When Ba2Ni2In [R-3m] (at 1 GPa) is calculated with DFT-r2SCAN (remark: without LO-TO splitting), the highest-frequency Γ mode without LO–TO splitting is 220 cm⁻¹.
We ran DFT-PBEsol on Al6 Nb1 Ni4 W1 [C2/m] (remark: without LO-TO splitting) and found that its highest-frequency Γ mode without LO–TO splitting is 439 cm⁻¹.
We ran DFT-PBEsol on TaSiCSn [R3m] (remark: without LO-TO splitting) and found that its highest-frequency Γ mode without LO–TO splitting is 881 cm⁻¹.
When Cu6 Ta1 V1 Zn4 [I4/mmm] (external pressure of 15 GPa) is calculated with DFT-r2SCAN (remark: without LO-TO splitting), the highest-frequency Γ mode without LO–TO splitting is 318 cm⁻¹.